Simulation summary

According to PBE0-D3(BJ)//ωB97X-D3(BJ), the gas-phase dissociative electron attachment e⁻ + SH(OiPr) → S(OiPr)⁻ + H (remark: not checked against measurements) has a thermochemical threshold energy at 0 K of 1.58 eV. According to PBE0-D3(BJ)//ωB97X-D3(BJ), the gas-phase ion-pair formation e⁻ + TaOBr2 → TaOBr⁺ + Br⁻ + e⁻ (remark: not checked against measurements) has a thermochemical threshold energy at 0 K of 9.13 eV. At the CCSD(T)//ωB97X-D3(BJ) level, the gas-phase ion-pair formation e⁻ + InCl(OiPr) → In(OiPr)⁺ + Cl⁻ + e⁻ (remark: not checked against measurements) shows a thermochemical threshold energy at 0 K of 6.76 eV. At the B2GP-PLYP-D3(BJ)//ωB97X-D3(BJ) level, the gas-phase dissociative electron attachment e⁻ + SnCl3(acac) → SnCl2(acac)⁻ + Cl (acac: acetylacetonato) (remark: not checked against measurements) shows a thermochemical threshold energy at 0 K of -0.01 eV. According to r2SCAN-D4//ωB97X-D3(BJ), the gas-phase reaction e + ScCl → Cl⁺ + Sc + 2e (remark: not checked against measurements; a ground state's spin is unsure) has a thermochemical threshold energy at 0 K of 17.98 eV. At the B2GP-PLYP-D3(BJ)//ωB97X-D3(BJ) level, the gas-phase ion-pair formation e⁻ + MgCl → Mg⁺ + Cl⁻ + e⁻ (remark: not checked against measurements) shows a thermochemical threshold energy at 0 K of 7.27 eV. At the ωB97M-V//ωB97X-D3(BJ) level, the gas-phase dissociative ionization e⁻ + RuCpEt → RuEt⁺ (rearranged) + Cp + 2 e⁻ (remark: not checked against measurements) shows a thermochemical threshold energy at 0 K of 10.75 eV. At the CCSD(T)//ωB97X-D3(BJ) level, the gas-phase ion-pair formation e⁻ + PMe2(SMe) → PMe2⁺ + SMe⁻ + e⁻ (remark: not checked against measurements) shows a thermochemical threshold energy at 0 K of 8.99 eV. At the r2SCAN-D4//ωB97X-D3(BJ) level, the gas-phase ion-pair formation e⁻ + ZnMeCl → ZnMe⁺ + Cl⁻ + e⁻ (remark: not checked against measurements) shows a thermochemical threshold energy at 0 K of 8.53 eV. At the ωB97M-V//ωB97X-D3(BJ) level, the polar dissociation of an isolated TaF3 molecule to TaF2⁺ and F⁻ by electron impact (remark: not checked against measurements) shows a thermochemical threshold energy at 0 K of 11.36 eV. According to ωB97M-V//ωB97X-D3(BJ), the gas-phase dissociative ionization e⁻ + Mo(iPrCp)H → Mo(iPrCp)⁺ (rearranged) + H + 2 e⁻ (remark: not checked against measurements; a ground state's spin is unsure) has a thermochemical threshold energy at 0 K of 8.63 eV. At the B2GP-PLYP-D3(BJ)//ωB97X-D3(BJ) level, the gas-phase dissociative ionization e⁻ + BMe2(OtBu) → BMe2⁺ + OtBu + 2 e⁻ (remark: not checked against measurements) shows a thermochemical threshold energy at 0 K of 11.77 eV. At the B2GP-PLYP-D3(BJ)//ωB97X-D3(BJ) level, electron-impact cracking of WOF2 gas to WOF⁺ + F + 2e⁻ (remark: not checked against measurements) shows a thermochemical threshold energy at 0 K of 14.88 eV. According to PBE0-D3(BJ)//ωB97X-D3(BJ), electron ionization of gaseous BH2(OH2) with neutral loss of BH2 to leave H2O⁺ and 2 free electrons (remark: not checked against measurements; the neutral has a lower form) has a thermochemical threshold energy at 0 K of 13.06 eV. According to CCSD(T)//ωB97X-D3(BJ), the gas-phase dissociative ionization e⁻ + SiMe3Cl → SiMe3⁺ + Cl + 2 e⁻ (remark: not checked against measurements) has a thermochemical threshold energy at 0 K of 11.29 eV. At the B2GP-PLYP-D3(BJ)//ωB97X-D3(BJ) level, the gas-phase dissociative electron attachment e⁻ + SiH3OO → SiH3O⁻ + O (parent molecule: silylperoxyl radical) (remark: not checked against measurements) shows a thermochemical threshold energy at 0 K of -0.68 eV. According to r2SCAN-D4//ωB97X-D3(BJ), dissociative ionization of gaseous CF3CH2I by electron impact to give rearranged CF3CH2⁺, neutral I and 2 outgoing electrons (parent molecule: 1,1,1-trifluoro-2-iodoethane) has a thermochemical threshold energy at 0 K of 11.19 eV. According to PBE0-D3(BJ)//ωB97X-D3(BJ), the gas-phase dissociative electron attachment e⁻ + Pd(hfac) → Pd⁻ + hfac (hfac: hexafluoroacetylacetonato) (remark: not checked against measurements) has a thermochemical threshold energy at 0 K of 2.45 eV. According to B2GP-PLYP-D3(BJ)//ωB97X-D3(BJ), the gas-phase dissociative electron attachment e⁻ + Cu(PMe3) → Cu⁻ + PMe3 (remark: not checked against measurements) has a thermochemical threshold energy at 0 K of -0.17 eV. At the B2GP-PLYP-D3(BJ)//ωB97X-D3(BJ) level, the gas-phase ion-pair formation e⁻ + GaMe(OtBu) → Ga(OtBu)⁺ + CH3⁻ + e⁻ (remark: not checked against measurements) shows a thermochemical threshold energy at 0 K of 9.69 eV. According to B2GP-PLYP-D3(BJ)//ωB97X-D3(BJ), the gas-phase dissociative ionization e⁻ + MoMeCl3 → MoCl3⁺ + CH3 + 2 e⁻ (remark: not checked against measurements) has a thermochemical threshold energy at 0 K of 11.18 eV. According to B2GP-PLYP-D3(BJ)//ωB97X-D3(BJ), the gas-phase electron-impact dissociative ionization e + Fe(C2H4)(CO)4 → Fe(CO)4⁺ + C2H4 + 2e (remark: not checked against measurements; the double hybrid and the other functionals disagree; a ground state's spin is unsure) has a thermochemical threshold energy at 0 K of 10.15 eV. According to PBE0-D3(BJ)//ωB97X-D3(BJ), the gas-phase dissociative electron attachment e⁻ + BiMe3 → BiMe2 + CH3⁻ (remark: not checked against measurements) has a thermochemical threshold energy at 0 K of 2.22 eV. According to PBE0-D3(BJ)//ωB97X-D3(BJ), the gas-phase dissociative electron attachment e⁻ + PMe2(NCO) → PMe2⁻ + NCO (remark: not checked against measurements) has a thermochemical threshold energy at 0 K of 3.36 eV. At the ωB97M-V//ωB97X-D3(BJ) level, electron-impact cracking of InBrI gas to InI⁺ + Br + 2e⁻ (remark: not checked against measurements) shows a thermochemical threshold energy at 0 K of 10.25 eV. According to r2SCAN-D4//ωB97X-D3(BJ), electron ionization of gaseous IrCl(CO)2 with neutral loss of IrCl(CO) to leave CO⁺ and 2 free electrons (remark: not checked against measurements; includes a large, rough spin-orbit shift) has a thermochemical threshold energy at 0 K of 16.75 eV. At the ωB97M-V//ωB97X-D3(BJ) level, the gas-phase ion-pair formation e⁻ + PH2(OiPr) → PH2⁻ + OiPr⁺ (rearranged) + e⁻ (remark: not checked against measurements) shows a thermochemical threshold energy at 0 K of 7.76 eV. According to CCSD(T)//ωB97X-D3(BJ), the electron-induced heterolytic dissociation Mo(CO)2(N2) → Mo(CO)(N2)⁻ + CO⁺ in the gas phase (remark: not checked against measurements; some of this molecule's thresholds have a large triples correction; a ground state's spin is unsure) has a thermochemical threshold energy at 0 K of 15.20 eV. At the PBE0-D3(BJ)//ωB97X-D3(BJ) level, the gas-phase ion-pair formation e⁻ + TiF(NMe2) → TiF⁺ + NMe2⁻ + e⁻ (remark: not checked against measurements) shows a thermochemical threshold energy at 0 K of 10.03 eV. At the PBE0-D3(BJ)//ωB97X-D3(BJ) level, the gas-phase dissociative electron attachment e⁻ + Zr(OtBu)2 → Zr(OtBu)⁻ + OtBu (remark: not checked against measurements) shows a thermochemical threshold energy at 0 K of 4.51 eV. At the ωB97M-V//ωB97X-D3(BJ) level, the gas-phase dissociative electron attachment e⁻ + InMe3(PMe3) → InMe2(PMe3)⁻ + CH3 (remark: not checked against measurements) shows a thermochemical threshold energy at 0 K of 2.02 eV. At the r2SCAN-D4//ωB97X-D3(BJ) level, the gas-phase dissociative ionization e⁻ + AlMeCl2 → AlCl2 + CH3⁺ + 2 e⁻ (remark: not checked against measurements) shows a thermochemical threshold energy at 0 K of 13.44 eV.